CaAlTiN3 [Cc] by PBEsol -> bulk elastic modulus 148 GPa
CaHf3C2N2 [R-3m] by r²SCAN -> bulk elastic modulus 209 GPa
Cs6ZnTl6Ge6 [R-3m] by r²SCAN -> bulk elastic modulus 13 GPa
Ag3SnGe4P6 [I-42m] by r²SCAN -> bulk elastic modulus 69 GPa
InAl3N4 [P-43m] by r²SCAN -> bulk elastic modulus 190 GPa
ScWMoB6 [R3m] by r²SCAN -> bulk elastic modulus 272 GPa
CuCl2 [Pnnm] by r²SCAN -> bulk elastic modulus 18 GPa
NaAgI2 [P4/mmm] by r2SCAN+rVV10 -> bulk elastic modulus 30 GPa